Calculated properties

A complex of an Al vacancy and Ga substituting for Al in AlN (total magnetization (μB): 2 for q = -1, 1 for q = -2) was studied in HSE06, where its mass-weighted displacement ΔQ between the charge states (-1/-2) equals 1.22 amu^½ Å and its largest displacement of an atom between the charge states (-1/-2) equals 0.11 Å.

a tetragonal (P42/nmc) HfO₂ supercell with 6.25 La atoms per 100 cation sites and 1.56 compensating vacancies per 100 O sites, with the dopants filling consecutive cation planes stacked along [001] of the polar phase (fully relaxed Hf₃₀La₂O₆₃ supercell) was studied in r2SCAN (remark: not checked against measurements; the tetragonal cell is distorted, and is tetragonal only on average), where its mean optical permittivity equals 4.71.

Within transition-state theory with Eckart tunneling on PBE0-D3(BJ)//ωB97X-D3(BJ), the reaction of HfH₂(CH₃O)₂ with H₂ to form HfH₃(CH₃O) and CH₃OH in the gas phase (remark: the same calculation in ωB97M-V missed its lab check on rates; in ωB97M-V at 300 °C it's limited by the products' separation, so only an upper bound) is found to have a log10 of the rate constant in cm³ molecule⁻¹ s⁻¹ (100 °C, high-pressure limit) of -35.1, a log10 of the rate constant in cm³ molecule⁻¹ s⁻¹ (200 °C, high-pressure limit) of -29.3, a log10 of the rate constant in cm³ molecule⁻¹ s⁻¹ (300 °C, high-pressure limit) of -25.6 and a log10 of the rate constant in cm³ molecule⁻¹ s⁻¹ (400 °C, high-pressure limit) of -23.1.

Within PBE0-D3(BJ)/SMD//B3LYP-D4 with 12 explicit outer waters, ligand substitution in water ([La(C₂O₄)(H₂O)₆]⁺ + C₂O₄²⁻ ⇄ [La(C₂O₄)₂(H₂O)₄]⁻ + 2 H₂O) (ligand, in any protonation state: oxalate) (remark: the same calculation in ωB97M-V/SMD missed its lab check; the method's mean absolute error on like measurements is 3.3 log units) is found to have a log10 of the binding constant at 25 °C of 5.2.

The band of the Si-O stretch of OH bonded to Si (mixed with the bend of OH bonded to Si; motion of the slab's own bonds; the lower in wavenumber of 2 such; 3 modes per cell) at the reacting site before the step O-H* + Hf(MeCp)2Me(OMe) → O-Hf(MeCp)2Me* + MeOH on α-cristobalite SiO2(101) with 4.9 single silanols per nm² (1.6 nm² cell) was studied in PBEsol, where its mean length of the stretching bonds equals 1.641 Å.

The Mg–vacancy pair in diamond (C) (global-minimum configuration found for each charge state) was studied in HSE06 (remark: the spin is unsure), where its change in formation energy at a hydrostatic volume change of -1.5% (charge -1, Fermi level at the valence band top) equals 270 meV, its change in formation energy at a hydrostatic volume change of +1.5% (charge -1, Fermi level at the valence band top) equals -274 meV, its change in formation energy at -2% biaxial strain in the (001) plane in the most favourable orientation (charge -1, Fermi level at the valence band top) equals 245 meV, its change in formation energy at +2% biaxial strain in the (001) plane in the most favourable orientation (charge -1, Fermi level at the valence band top) equals -1106 meV, its change in formation energy at -1% strain under uniaxial stress along [110] in the most favourable orientation (charge -1, Fermi level at the valence band top) equals 39 meV and its change in formation energy at +1% strain under uniaxial stress along [110] in the most favourable orientation (charge -1, Fermi level at the valence band top) equals -359 meV.

Within harmonic transition-state theory on rev-vdW-DF2, the dissociation of adsorbed HCHO into adsorbed HCO and H on CH₂CHCH₂-precovered Rh(111) (3.0 CH₂CHCH₂ per nm²) (slab cell with a surface area of 1.01 nm²) (remark: this method missed its lab check on clean surfaces' barriers) is found to have a log10 of the forward rate constant in s⁻¹ (200 °C) of 13.0, a log10 of the forward rate constant in s⁻¹ (300 °C) of 13.1, a log10 of the forward rate constant in s⁻¹ (400 °C) of 13.1 and a log10 of the backward rate constant in s⁻¹ (300 °C, per site at unit coverages) of 6.8.

Within transition-state theory on RPBE//r2SCAN+rVV10, the reaction O-H* + ZrBr4 → O-ZrBr3* + HBr (first ligand exchange) on hydroxylated m-HfO₂(1̄11) surface with 2.3 nm⁻² terminal and 2.3 nm⁻² bridging OH (A_cell = 1.31 nm²) (remark: r2SCAN+rVV10 missed its lab check on barriers; a barrierless path may exist; a higher saddle may lie on the way; a lower path may exist; other bonds change too) is found to have a log10 of the rate constant of crossing the barrier in s⁻¹ (from the adsorbed state, 100 °C) of 6.3, a log10 of the rate constant of crossing the barrier in s⁻¹ (from the adsorbed state, 200 °C) of 7.9, a log10 of the rate constant of crossing the barrier in s⁻¹ (from the adsorbed state, 300 °C) of 8.9 and a log10 of the rate constant of crossing the barrier in s⁻¹ (from the adsorbed state, 400 °C) of 9.6.

interstitial P in amorphous Ru₅₀Ti₅₀ (relaxation started from the biggest holes in the network, averaged over sites) was studied in r2SCAN (remark: this method missed its lab check; a learned potential made the glass; the glass settled further at some sites; single hops understate the barrier to diffusion), where its barrier of the easiest single hop equals 0.99 eV.

Within RPBE on rescaled r2SCAN geometries, an additional F atom in a-WN (averaged over cells, excluding ZPE) (remark: not checked against measurements; a cell of the glass isn't fully settled; the settled glass's own saddles weren't calculated, which makes the barrier unsure; a most stable site has a host atom moved to another place, and a lower one may have been missed; for H in metallic glasses such barriers are mostly above the measured ones; a learned potential made the glass) is found to have an activation energy of diffusion of 2.57 eV.

atomic Cl adsorbed on Ru/Si-terminated CsCl-type RuSi(110) precovered with 14.4 F per nm² (0.97 nm² cell) was studied in optB88-vdW//rev-vdW-DF2 (remark: the same calculation in rev-vdW-DF2 missed its lab check on clean surfaces; the surface itself rearranges; the layer rearranges into a lower form than its reference; an adsorbed state may be short-lived; the layer has a lower arrangement that the search missed; the search may have missed a lower arrangement of the layer; may include a further rebuilding of the surface; the layer is metastable), where its adsorption energy (negative if bound) equals -2.15 eV.

a single Si vacancy on MoSi₂(103) (C11b phase, Mo/Si termination) (ideal truncation of the bulk crystal) was studied in r2SCAN + transition-state theory with r2SCAN vibrations (remark: this method missed its lab check on pure metals' adatoms; may include the magnetism of the slab's underside; uses lower magnetic states in which it wasn't relaxed; this ideal face wouldn't be stable in equilibrium; may not be converged with the cell's size), where its log10 of the surface mass-transport diffusivity δD in cm³/s at 100 °C (across [010], stoichiometric crystal) equals -51.4, its log10 of the surface mass-transport diffusivity δD in cm³/s at 300 °C (across [010], stoichiometric crystal) equals -36.6 and its log10 of the surface mass-transport diffusivity δD in cm³/s at 400 °C (across [010], stoichiometric crystal) equals -32.5.

Within r2SCAN on HSE06 geometries, B on C's site next to Si on C's site in 4H-SiC (space group P63mc) (4H polytype, charge 0, spin 1/2, on the quasi-cubic site of C and the quasi-cubic site of C, about C1 symmetry, nucleus: Si with 2 C at 1.85 Å, 1 B at 1.92 Å and 1 Si at 2.19 Å, 1.92 Å from the atom with the most spin) (remark: the isotropic part lacks core polarization) is found to have an isotropic ²⁹Si hyperfine coupling a of -18.6 MHz and an axial ²⁹Si hyperfine coupling b (A∥ = a + 2b) of -21.1 MHz.

As on O's site in monoclinic ZrO2 (space group P21/c) (on the O site with 3 Zr neighbours at a mean 2.09 Å, net spin 0 μB at charge +3 and 1 μB at charge +2, in a metastable form at charge +3) was studied in r2SCAN (remark: it has rearranged away from the named sites; one charge is never the lowest (negative U); the host also self-traps holes; such values missed their lab check), where its emission width at 0 K (hole capture at charge +2) equals 0.40 eV.

an isolated slab with 6 metal-atom layers built from bulk ferroelectric Pca21 Hf₀.₅Zr₀.₅O₂ in the (111) orientation (polar axis c, Hf and Zr in alternate planes, with 1 × (OH⁻ added on the positive face and H⁺ added on the negative face), doped with 2 N for O and 1 O vacancy per 45 Å² cell, dopants in the outermost cation layer at the polarization's positive face) was studied in one-shot HSE06 on r2SCAN+rVV10 orbitals and geometries (remark: the same calculation in r2SCAN+rVV10 missed its lab check; includes a lasting rearrangement of the host), where its segregation energy from the film's middle (negative if favorable) equals -1.006 eV per N.

HCl-mediated Al–N bond scission in the AlN model cluster Al(OH)₂(H₂O)-NH₂ in water (with 3 extra waters treated explicitly, 1 mol L⁻¹ preassembled etchant, metal first coordinates the incoming group) was studied in B3LYP-D4/C-PCM (remark: this method missed its lab check; the metal has fewer neighbors than in many solids, so may react far more easily than its film; the metal may hold too few waters; ωB97M-V's barriers on metals are below measured ones), where its Gibbs energy rise at 25 °C (between the two points that set ωB97M-V's barrier) equals 42.2 kJ/mol.